Simulation summary

RhTa [Pmma, no. 51] was studied in r2SCAN, where its N(E) within ~0.4 eV of EF equals 0.776 states/eV per atom, its modulus of rigidity (Hill average) equals 73.14 GPa, its isotropic Young's modulus in the Voigt–Reuss–Hill (VRH) scheme equals 200.3 GPa, its Poisson's ratio (Voigt–Reuss–Hill average) equals 0.369, its aggregate compressional wave velocity VP equals 4.835 km s⁻¹ and its transverse sound velocity vt of the polycrystalline aggregate equals 2.202 km s⁻¹. Within PBEsol, Co3VGe3Si [R3, no. 146] is found to have a theoretical density of 8.024 g/cc, a mean distance to the closest neighbouring atom of 2.350 Å, a lattice parameter a of 6.543 Å, a length of lattice vector c of 7.933 Å and a mean V-site bond distance (CN = 13) of 2.641 Å. Mg4CsSbAs2 [P4/mmm, no. 123] was studied in PBEsol, where its theoretical bandgap equals 0.87 eV. Within PBEsol, InAu2Co2Sb [P-6m2, no. 187] is found to have a ΔHf of 0.15 eV per atom. Within MACE-MPA-0 (machine-learned potential), Fe3As [P63/mmc, no. 194] is found to have a Debye temperature from elastic constants of 239.5 K. Within RS-DDH, Ge2S3H2 [R-3, no. 148] (pressure: 3 GPa) is found to have a theoretical bandgap of 3.45 eV. Within PBEsol, Ga5Ni2Sr [Immm, no. 71] is found to have a theoretical density of 6.830 g/cc, a mean distance to the closest neighbouring atom of 2.454 Å, a lattice parameter a of 3.969 Å, a unit-cell edge length b of 6.944 Å, a length of lattice vector c of 9.768 Å and a mean Ni-site bond distance (CN = 7) of 2.433 Å. C2N2O6S2 [C2/c, no. 15] was studied in r²SCAN+D3(BJ), where its lattice parameter a equals 6.762 Å, its theoretical density equals 2.295 g/cc, its mean distance to the closest neighbouring atom equals 1.351 Å, its conventional-cell β equals 96.07 °, its shortest N–X distance (X in the first shell) equals 1.280 Å and its longest N–X distance (X = first-shell neighbor) equals 1.280 Å.